Computed values

amorphous ternary oxide containing gallium and zinc in a mole ratio of 2 to 1, Ga atom (bonded to 4 O; 3.76 Å from the defect) at an O vacancy (charge +2; the missing O was bonded to 2 Ga and 1 Zn; nearest metals Zn at 1.9 Å, Ga at 1.9 Å, Ga at 3.0 Å, Zn at 3.3 Å and Ga at 3.5 Å) / r2SCAN (remark: such values missed their lab check; a learned potential made the glass) / ⁷¹Ga C_Q -15.7 MHz / η (EFG) 0.31
amorphous ternary oxide containing gallium and zinc in a mole ratio of 5 to 1, Ga atom (bonded to 4 O at 1.81 to 1.91 Å), melt-quench model no. 7, without defects / r2SCAN (remark: such values missed their lab check; a learned potential made the glass) / ⁷¹Ga C_Q -22.9 MHz / η (EFG) 0.34